First-principles data

Q: What does DD-PBE0 on HSE06 geometries give for the cobalt-carbon pair (Co<sub>i</sub>–C<sub>Si</sub>) in diamond cubic silicon (charge 0, spin 1/2, about C2v symmetry, nucleus: Co with 9 Si at 2.34 to 2.66 Å, part of the defect and with the most spin) (remark: not checked against measurements)?
A: The quadrupole coupling eQVzz/h of ⁵⁹Co is -104 MHz.

Q: What does PBEsol on HSE06 geometries give for a substitutional cobalt impurity at the hafnium site in m-hafnium oxide (charge -2, spin 3/2, about C1 symmetry, nucleus: Co with 6 O at 2.06 to 2.29 Å, part of the defect and with the most spin) (remark: not checked against measurements)?
A: The quadrupole coupling eQVzz/h of ⁵⁹Co is 74.2 MHz.

Q: What does HSE give for Co on Zn's site in wurtzite ZnO in P63mc (charge 0, spin 3/2, about C3v symmetry, nucleus: Co with 4 O at 1.97 to 1.99 Å, part of the defect and with the most spin) (remark: not checked against measurements)?
A: The quadrupole coupling eQVzz/h of ⁵⁹Co is -4.49 MHz and the field-gradient asymmetry η is 0.00.